DFT results

Formula  Symmetry  System  Theory  Computed band gap [eV]  observed
Zr3Si3N8  Pm, No. 6  -  DFT (PBE)  2.0  -
PdF2  P42/mnm, No. 136  constrained to the NiF2 lattice  DFT (PBE)  0.0  -
BaSrHgAs2  P3m1, No. 156  +4.5% uniaxial strain parallel to [1-100]  DFT (r2SCAN)  0.0  -
In2Si2O7  C2/m  -  HSE06@PBE  5.0  -
Na2NiTiO4  P2/m  +1.5% biaxial strain in the (100) plane  RPBE+U  2.3  -
GeSi11  Pmm2, No. 25  -  hybrid DFT (HSE06)  1.2  -
BAlN2  P3m1  -  PBE0  6.2  -
Ag2In2SeTe3  C2, No. 5  -  B3LYP  1.3  -
HfZrSi2O8  I-4m2  +2.4% uniaxial strain along [100], other dimensions held  HSE06@PBE  6.7  -
Li2GaAlO4  C2/m  -  mBJ  6.7  -
Rb2TaNbO6  Fm-3m  -  HSE06@PBE  3.5  -
SnMgSeTe  P3m1, No. 156  -  PW91  0.3  -
ScCu2InO4  P2/m, No. 10  under biaxial strain of +1% in the (001) plane  DFT (PBE)  1.3  -
LaMnSi2  Cmcm, No. 63  under biaxial strain of +2% in the (010) plane  DFT (r2SCAN)  0.0  -
InGaAlN3  P63mc, No. 186  -  hybrid DFT (HSE06)  2.1  -
AgO4I  I-42m, No. 121  -  GW (G0W0 from PBE)  1.8  AgO4I (I41/a): optical gap = 1.69 eV (powder, direct, UV-vis diffuse reflectance)
ZnCdIn4Se8  C2, No. 5  +1% uniaxial strain parallel to [001]  DFT (r2SCAN)  1.4  -
CsTlF3  Fm-3m, No. 225  under biaxial strain of -1.6% in the (110) plane  HSE06@PBE  3.2  -
zinc blende BeSe  F-43m, No. 216  -  HSE06@PBE  3.5  band gap = 4.3 eV (adamantine, 300 K)
rock salt BN  -  -  GW (G0W0 from PBE)  1.6  BN (phase not stated): band gap = 6.4 eV (300 K, indirect)
LiZnF3  Cmcm  at 16 GPa  PBE0@PBE  8.1  -
K3RbSeTe4  Imm2, No. 44  (001) biaxial strain, ε∥ = -1.5%, ε⊥ = 0  hybrid DFT (HSE06)  1.2  -
MoIr  R-3m  +4.5% biaxial strain in the (0001) plane  DFT (r2SCAN)  0.0  unstrained MoIr (Pmma): band gap = 0 eV (a metal, no gap)
CdHg3S3Se  Amm2  -  DFT (PBE)  0.0  -